Computed values

[rev-vdW-DF2] surface step Pt(CH2CHCH2)2* + H* → Pt(CH2CHCH2)* + CH3CHCH2* on the (111) face of platinum (remark: this method puts whole depositions too far uphill): reaction energy (each species adsorbed separately) = -0.08 eV
[HSE06] m-ZrO2, Sc-on-Zr substitution (ScZr), charge 0, spin 1/2, about C1 symmetry, nucleus: Sc with 7 O at 2.06 to 2.35 Å, part of the defect, 2.2 Å from the atom with the most spin (remark: a lower, rearranged state exists): net spin on the atom (in its Voronoi cell) = -0.008 electrons, net s spin on the atom (in its PAW sphere) = -0.001 electrons, net p spin on the atom (in its PAW sphere) = -0.002 electrons, net d spin on the atom (in its PAW sphere) = -0.009 electrons
[PBEsol] single W adatom on Al(111) with Ti in a quarter of its top layer (remark: the same calculation in r2SCAN+rVV10 missed its lab check on metal adatoms; the added element's arrangement is assumed): adsorption energy from the free atom (negative if bound) = -4.880 eV
[rev-vdW-DF2] amorphous Al2O3 surface with 7.2 OH groups per nm², band of the O-H stretch of hydrogen-bonded OH bonded to two Al (the lower in wavenumber of 2 such; one mode per cell) at the reacting site after the step O-H* + HfCl4 → O-HfCl3* + HCl, supercell cross-section 1.1 nm² (remark: such values missed their lab check in r2SCAN+rVV10; one small patch, and a learned potential made the glass; other bonds also changed, which the equation doesn't show; the product may have lower forms): harmonic wavenumber = 2748 cm-1
[DD-PBE0 on HSE06 geometries] 4H-SiC, S–F complex (S_C–F_i), 4H polytype, charge 0, spin 1/2, on the hexagonal site of C, about Cs symmetry, nucleus: Si with 3 C at 1.84 to 1.85 Å and 1 S at 2.16 Å, with the most spin (remark: probably depends on the cell's size; a mean over unlike nuclei or directions): net spin on the atom (in its Voronoi cell) = 0.169 electrons
[r2SCAN with a full core hole] a-InGaZnO (In:Ga:Zn = 2:1:3), O atom (of a hydroxyl; neighbours Zn at 1.89 Å (which has 4 O), Zn at 2.04 Å (5 O), In at 2.30 Å (6 O); H at 0.970 Å; 0.97 Å from the defect) at interstitial H (charge +1; as a hydroxyl; nearest metals Zn at 2.3 Å, Zn at 2.4 Å, Ga at 2.5 Å, In at 2.9 Å and In at 2.9 Å), broadening of 1 eV, energy axis shifted so the ZnO peak matches experiment (remark: such values missed their lab check; a learned potential made the glass): onset of the O K-edge absorption (where the cross-section reaches 0.25 Mb) = 533.73 eV, centroid of the O K-edge absorption (over 528 to 548 eV) = 539.71 eV, peak energy of the O K-edge absorption (1st of 3 peaks) = 535.8 eV, peak energy of the O K-edge absorption (2nd of 3 peaks) = 539.2 eV, peak energy of the O K-edge absorption (3rd of 3 peaks) = 542.1 eV
[HSE06] ordered ZnSe0.25S0.75 [P-43m, cubic], I-on-S substitution (IS), chemically ordered alloy, elemental reservoirs (Δμi = 0 for all species) (remark: not checked against measurements): formation energy with Fermi level in mid gap = 1.25 eV, most stable charge with Fermi level in mid gap = 1 e, formation energy with Fermi level at valence band top (charge +1) = -0.26 eV
[r2SCAN] Rh [Fm-3m], in compression along [110], other stresses relaxed (remark: past the first instability in r2SCAN): volume change (at 12% compressive strain) = -5.4 %, volume change (at 14% compressive strain) = -5.4 %, volume change (at 16% compressive strain) = -4.4 %, volume change (at 17.3% compressive strain) = -3.6 %, volume change (at 18% compressive strain) = -2.1 %, volume change (at 18.5% compressive strain) = -1.0 %
[r2SCAN+rVV10] short-circuited Mo(110)/Pca2_1-HfO2(001)/Mo(110) heterostructure, 8 cation planes thick, bcc Mo strained to fit the film, abrupt single-domain model, polarization counted from cubic fluorite, with 1/2 O added and 1/2 H added for each outermost cation at its top interface, polarized toward the top interface (remark: not checked against measurements): out-of-plane zero-field polarization of the structure in the film's middle (counted from cubic fluorite) = 53.2 μC/cm², electric displacement field in the film's middle = 52.8 μC/cm², out-of-plane strain in the film's middle (relative to the bulk at the same in-plane lattice) = 0.0 %, mean out-of-plane polar cation-anion offset in the bulk = 0.29 Å
[CCSD(T)//ωB97X-D3(BJ)] gas-phase DEA reaction TaCl4(NH2) + e⁻ → TaCl3(NH2)⁻ + Cl (remark: not checked against measurements): thermochemical threshold energy at 0 K = 2.44 eV
[LAK ΔSCF on r2SCAN geometries] HfO2 (monoclinic, (001) orientation) between TiN(111) electrode layers, Hf atom (bonded to 5 O at 1.97 to 2.23 Å; bonded to the added O; 2.6 Å into the monoclinic HfO2(001) from the electrode's outer plane) at interstitial O (0.9 Å outside the electrode's outer plane) in a stack (remark: atoms' shifts narrowly missed their lab check; one small model of the interface; without the defect, a final state screened by an electron from the metal, up to 1 eV under the poorly screened one; a final state screened by an electron from the metal, up to 1 eV under the poorly screened one; the frozen core made Hf's shifts 21% too large in test molecules): core-level Hf 4f binding-energy shift (relative to the same atom without the defect) = 0.06 eV
[DD-r2SCAN] GaAs, Na-on-Ga substitution (NaGa), μ_tot(q = -1) = 1 μB, μ_tot(q = -2) = 0 μB (remark: other motions may carry the capture; from an extrapolated curve; such barriers missed their lab check, and real ones can be far lower): Marcus capture barrier (electron capture at charge -1) = 0.42 eV
[TASK on r2SCAN geometries] AlSb (F-43m) with Ge on 1.56% of the Sb sites (2.7×10²⁰ cm⁻³), periodic array of neutral dopants, at the undoped r2SCAN+rVV10 lattice, no spin-orbit coupling (remark: the same calculation in HSE06 missed its lab check): calculated change in the band gap (undoped host with as many holes in jellium) = 0.010 eV, optical effective mass (undoped host with as many holes in jellium) = 0.395 m_e, unscreened plasma energy (undoped host with as many holes in jellium) = 0.967 eV
[DD-PBE0 on HSE06 geometries] Si, Au–Te complex (AuSi–TeSi), charge +1, spin 1, about C3v symmetry, nucleus: Si with 4 Si at 2.34 to 2.36 Å, 3.86 Å from the atom with the most spin, mean of 6 alike (remark: the ground state is unsure): net spin on the atom (in its Voronoi cell) = 0.042 electrons
[optB86b-vdW on r2SCAN geometries] TiAlN2 [I41/amd, tetragonal], vacancy-assisted Fe migration, ordered alloy, substitutional on the N site, paired with a N vacancy (remark: not checked against measurements): solute-vacancy binding energy (positive if they attract) = 1.00 eV
[HSE06-D3(BJ)//r2SCAN+rVV10] β-Si3N4(0001) with 6.0 NH2 and 6.0 NH per nm², reaction N-H* + N-ZnEt* → (N)2Zn* + C2H6 (later ligand exchange; following N-H* + ZnEt2 → N-ZnEt* + C2H6; the grafted Zn is bonded to one N and one NH2 of the surface), 1.50 nm² cell (remark: may be largely strain): calculated gap of the thin slab with its surface states (after the step, with any gaseous product gone) = 3.70 eV, highest occupied level of the slab (after the step, with any gaseous product gone, relative to vacuum) = -4.72 eV, lowest unoccupied level of the slab (after the step, with any gaseous product gone, relative to vacuum) = -1.02 eV